Computed values

Crystal & Symmetry & System & Theory & Result \\
\hline
B$_2$NP & I$\bar{4}$2d, no. 122 & under biaxial strain of -3.6% in the (001) plane, other dimensions fixed & PBEsol & energy relative to the unstrained cell 45.53 meV/atom; mean in-plane stress, positive in tension -25.51 GPa \\
SnSi$_2$O$_6$ & Ima2, no. 46 & - & r2SCAN & highest zone-centre vibration of the computed cell 1172 cm⁻¹ \\